- Li₂ZnGeS₄ [I4̄2m]: derived from AFQMC on cohesion (with the RPA's size correction) correlation part of the cohesive energy 1.33 eV per atom
- BeGeN₂ [Pna2₁]: derived from AFQMC on cohesion (with the RPA's size correction) correlation part of the cohesive energy 2.06 eV per atom
- chalcopyrite CaGeN₂: derived from AFQMC on cohesion (with the RPA's size correction) correlation part of the cohesive energy 2.19 eV per atom
- BaBe₂N₂ [I4/mcm]: derived from AFQMC on cohesion (with the RPA's size correction) correlation part of the cohesive energy 1.74 eV per atom
- Li₂CdO₂ [P3̄m1]: derived from AFQMC on cohesion (with the RPA's size correction) correlation part of the cohesive energy 1.53 eV per atom
- Ca₂BeN₂ [I4/mmm]: derived from AFQMC on cohesion (with the RPA's size correction) correlation part of the cohesive energy 1.76 eV per atom